Calculated properties

crystal & system & functional & remark & lower limit of the log10 uptake rate ratio (H-terminated SiGe to SiO2) at 150 °C & lower limit of the log10 uptake rate ratio (H-terminated SiGe to SiO2) at 250 °C & upper bound on log₁₀[r_uptake(H-terminated SiGe)/r_uptake(SiO2)] at T = 150 °C & upper bound on log₁₀[r_uptake(H-terminated SiGe)/r_uptake(SiO2)] at T = 250 °C \\
\hline
Si0.5Ge0.5(100)-(2×1), with one H on each dimer atom versus amorphous SiO2 with 4.1 OH per nm² & initial uptake of HfCl4 after the inhibitor (dimethylamino)trimethylsilane (100 Pa; a full layer wherever it stays), precursor at 10 Pa & transition-state theory on r²SCAN+rVV10 (no better than guessing on published processes) & this method missed its lab check on sticking probabilities; first steps on ideal surfaces, not a film's selectivity; one patch of a glass that a learned potential made; the limits are for a further step that takes 1 s or no time; the slab has a lower form; this approach missed its lab check on selectivity; uptake on SiO2 may be too high & -1.9 & -1.1 & 0.7 & 0.7 \\